First-principles data

CuAgHgSiSe2Te2 [Aem2]; HSE06 (remark: doubtful: it includes the strain energy of another functional's geometry); Cu2HgSiSe2Te2–Ag2HgSiSe2Te2 mixing energy (Aem2 endmembers as reference) -10.28 meV atom⁻¹
orthorhombic BaAu2GeTe4 [I222], Sn-for-Ge substitution (SnGe), 1 in 4; PBE0; calculated gap between the highest occupied and lowest unoccupied levels 1.104 eV
Cd3HgZn2Se6 [Cm], neutral Se vacancy (next to 2 Cd and 2 Zn), 36-atom cell, from the pure elements; r2SCAN; defect formation enthalpy ΔHf 2.89 eV
monoclinic MnAu2Ag6 [C2/m], (100) facet, 11.7 Å film; PBEsol; surface energy γ 1.21 J m-2